## gas-phase dissociative electron attachment e⁻ + SiH2(NEt2)2 → SiH2(NEt2)⁻ + NEt2
ωB97M-V//ωB97X-D3(BJ) results
remark: not checked against measurements
thermochemical threshold energy at 0 K: 2.82 eV

## glassy In2O3, H atom (neighbours In at 1.88 Å (which has 4 O), In at 2.17 Å (5 O); nearest O at 2.81 and 2.81 Å) at an O vacancy holding one H (charge +1; as H on metal; the missing O was bonded to 4 In; nearest metals In at 2.2 Å, In at 2.2 Å, In at 2.4 Å, In at 2.6 Å and In at 3.6 Å)
HSE06 on r2SCAN geometries results
remark: such values missed their lab check, which had only other elements; a learned potential made the glass; includes a lasting rearrangement of the glass
quadrupole coupling C_Q of ²H: 0.044 MHz
field-gradient asymmetry η: 0.37

## the gas-phase dissociation hfac → CF3C(O)CHCO + CF3, parent molecule: the neutral radical of the hexafluoroacetylacetonato ligand
B2GP-PLYP-D3(BJ)//ωB97X-D3(BJ) results
remark: not checked against measurements
bond dissociation energy at 0 K: 0.72 eV

## CoSi2 film grown by thermal ALD from sequential CoCl2 and SiH3Cl exposures, in that order, on Si-terminated CoSi2(111), doses: 10 Pa for 2 s then 100 Pa for 10 s, with 5 s purges
a mean-field microkinetic model on r2SCAN+rVV10//rev-vdW-DF2 (worse than guessing on published processes) results
remark: this model missed its lab check; growth from the precursor alone may be false; some by-products' volatility is assumed; saturation is unsure, as dense layers rebuild the surface; self-limited growth, off the film's composition
net Co growth per cycle (200 °C): 3.0 atoms/nm²
net Si growth per cycle (200 °C): 3.0 atoms/nm²

## bare Rh(111) surface, N atom (bonded to 2 C and Si, and to Rh of the surface; one of 2 alike) of intact adsorbed SiMe2(NMe2)2, θ = 1.01 nm⁻²
r2SCAN ΔSCF on r2SCAN+rVV10 geometries results
remark: its lab check passed, but had no case like this
core-level N 1s binding energy (from the Fermi level, calibrated to one measured line): 399.65 eV

## gas-phase dissociative ionization e⁻ + SiMe3(tBu) → SiMe3⁺ + tBu + 2 e⁻
r2SCAN-D4//ωB97X-D3(BJ) results
remark: not checked against measurements
thermochemical threshold energy at 0 K: 9.39 eV

## F_i in a-In-Ga-O (In:Ga = 1:1), fluoride site in the -1 state, F bound to 3 In (2.22, 2.35, 2.53 Å), E_F at the CB edge, vs. ½F2
HISS results
remark: a learned potential made the glass; not checked against measurements; one site in one model
formation energy (charge -1): -3.36 eV

## CaAuIn [Pnma, orthorhombic], r2SCAN cell and atomic positions, with c > a > b
HSE06 results
product ρλ of resistivity and mean free path (constant mean free path, along a): 32.1 ×10⁻¹⁶ Ω m²
product ρλ of resistivity and mean free path (constant mean free path, along b): 17.5 ×10⁻¹⁶ Ω m²
product ρλ of resistivity and mean free path (constant mean free path, along c): 19.8 ×10⁻¹⁶ Ω m²
product ρλ of resistivity and mean free path (constant mean free path, from the conductivity's mean over directions): 21.6 ×10⁻¹⁶ Ω m²

## the reaction Ti(NH2)I3* → Ti(HI)(NH)I2* on N/Ti-terminated TiN(100)
rev-vdW-DF2 results
N-H distance in the transition state (breaking bond): 2.26 Å
I-H distance in the transition state (forming bond): 1.67 Å
magnitude of the transition state's imaginary frequency (rigid slab): 497 cm-1
net Bader charge on the adsorbate in the transition state: -0.52 e
zero-point correction to the forward barrier: -0.21 eV

## the gas-phase oxidative addition Mo(CH2CHCH2)Cp(CO) + CH3OH → MoH(CH2CHCH2)(CH3O)Cp(CO)
r2SCAN-D4//ωB97X-D3(BJ) results
remark: the same calculation in ωB97M-V missed its lab check on transition metals' reaction enthalpies
reaction enthalpy at 298 K: -69.9 kJ/mol

## monoclinic ZrO2 [P2_1/c, monoclinic], Y substituting for Zr, atoms exchanged with reservoirs of the pure elements
r2SCAN with HSE06 band edges results
remark: not checked against measurements
formation energy with Fermi level in mid gap: 0.85 eV
most stable charge with Fermi level in mid gap: -1 e

## Cu [Fm-3m], interstitial N, most stable site, N next to 6 Cu, N taken from NH3 with release of H2
r2SCAN+rVV10 on rescaled r2SCAN geometries results
remark: the same calculation in r2SCAN missed its lab check on heats of solution
solution energy (without zero-point energy): 2.90 eV
solution energy (with zero-point energy from r2SCAN): 2.48 eV

## NH2/NH-terminated β-Si3N4(0001) with 6.0 NH2 nm⁻² and 6.0 NH nm⁻², C atom (in C12H30HfN3; bonded to 3 H and C; one of 6 alike) of the adsorbed product of the step N-H* + Hf(NEt2)4 → N-Hf(NEt2)3* + HNEt2, θ = 0.67 nm⁻²
PBEsol ΔSCF on r2SCAN+rVV10 geometries results
remark: not checked against measurements; the product may have lower forms
core-level C 1s binding-energy shift (relative to C bonded to 3 H and C in gaseous Hf(NEt2)4): -1.08 eV

## interstitial O in amorphous Ga-Zn oxide (Ga:Zn = 2:1), at a site where it rests at charge 0 as a peroxide ion, with O bonded to Ga at 2.06 Å, Ga at 2.22 Å, and O bonded to Ga at 1.95 Å, Ga at 2.08 Å
DD-PBE0 results
remark: a learned potential made the glass; not checked against measurements, and a related check on crystals missed; a single hole may be bound too weakly; one site in one model
effective correlation energy U: -0.36 eV

## WC [P-6m2], free-standing 0.71 nm thick (0001) film, 5 atomic layers, both faces W-terminated, 300 K, current along [11-20], by projection on atomic spheres
r2SCAN results
share of the ballistic conductance (layer 1 from the top, W): 36.6 %
share of the ballistic conductance (layer 2 from the top, C): 3.5 %
share of the ballistic conductance (layer 3 from the top, W): 19.7 %

## formation of AlCl* and CoCl* from CoCl2* and Al* on the Al/Co-terminated CoAl (110) facet
harmonic transition-state theory on rev-vdW-DF2 results
remark: this method missed its lab check on barriers; the program warned about an electronic state; the saddle is only one stage's, and another may be higher; DFT didn't follow the whole path
log10 of the backward rate constant in s⁻¹ (300 °C, per site at unit coverages): 2.2

## gaseous BCl(NMe2), name: chloro(dimethylamido)boron
ωB97M-V//ωB97X-D3(BJ) results
remark: not checked against measurements
vertical ionization energy: 7.73 eV
adiabatic ionization energy: 6.27 eV
vertical electron affinity: 0.15 eV
adiabatic electron affinity: 0.65 eV
anion vertical detachment energy: 1.22 eV

## amorphous 1:3:6 indium-gallium-zinc oxide, Zn atom (with a share of the trapped electrons; neighbours O at 1.95, 2.02 and 2.27 Å; nearest metal In at 2.60 Å; 3.53 Å from the defect) at interstitial H (charge -1; as a hydroxyl; nearest metals Zn at 2.4 Å, Zn at 2.5 Å, Zn at 2.6 Å, Ga at 2.6 Å and Zn at 3.0 Å)
LAK ΔSCF on r2SCAN geometries results
remark: not checked against measurements; a learned potential made the glass; metals trap two of the electrons, and in HSE06 such forms are almost never as stable as charge +1; includes a lasting rearrangement of the glass; without the cell's charged background, about 0.2 eV higher per unit of positive charge
core-level Zn 2p binding-energy shift (relative to its element's mean in the defect-free film): -0.06 eV

## tetragonal (P42/nmc) ZrO2 with Sc on 6.25% of the cation sites and compensating vacancies on 1.56% of the O sites, clamped to the polar phase's (001) plane at -3% biaxial strain, in its own lowest orientation, one quasi-random Zr30Sc2O63 cell
HSE06 on r2SCAN+rVV10 geometries results
remark: not checked against measurements
calculated band gap (counting any defect levels): 5.47 eV

## La2Ni2In [Pbam, orthorhombic], r2SCAN-relaxed structure, c < a < b
r2SCAN + spin-orbit coupling + Boltzmann transport with a constant mean free path results
remark: the same calculation in r2SCAN missed its lab check; so anisotropic that a polycrystal's value can lie far from the mean
ordinary weak-field Hall coefficient at 295 K (negative if electron-like) (field along a): 1.43 ×10⁻¹⁰ m³/C
ordinary weak-field Hall coefficient at 295 K (negative if electron-like) (field along b): -1.50 ×10⁻¹⁰ m³/C
ordinary weak-field Hall coefficient at 295 K (negative if electron-like) (field along c): -11.1 ×10⁻¹⁰ m³/C
ordinary weak-field Hall coefficient at 295 K (negative if electron-like) (averaged over directions): -3.72 ×10⁻¹⁰ m³/C

## Ru(0001), with a full layer of H in fcc hollows, surface Ru atom (bonded to 4 H and 9 Ru; 0.1 Å above the adsorbate-free surface's top heavy atom) beside intact adsorbed NH, coverage 0.99 per nm²
r2SCAN ΔSCF on r2SCAN+rVV10 geometries results
remark: at best metastable, as a reacted form is lower; a bond of the surface opens
core-level Ru 3d5/2 binding energy (from the Fermi level, calibrated to one measured line): 279.93 eV
core-level Ru 3d5/2 binding-energy shift (relative to the substrate's own line): -0.07 eV
initial-state part of the Ru 3d5/2 shift (relative to the substrate's own line): -0.18 eV
final-state (screening) part of the Ru 3d5/2 shift (relative to the substrate's own line): 0.11 eV

## gas-phase reaction SiH2(CH3)2 → Si(CH3)2 + H2
RPBE//PBE0-D3(BJ) results
remark: not checked against measurements
reaction enthalpy at 298 K: 212.5 kJ/mol

## the gas-phase ion-pair formation e⁻ + TeHPh → TeH⁻ + Ph⁺ + e⁻
B2GP-PLYP-D3(BJ)//ωB97X-D3(BJ) results
remark: not checked against measurements
thermochemical threshold energy at 0 K: 8.95 eV

## gas-phase dissociative electron attachment e⁻ + GaH2(SMe) → GaH(SMe) + H⁻
ωB97M-V//ωB97X-D3(BJ) results
remark: not checked against measurements
thermochemical threshold energy at 0 K: 2.61 eV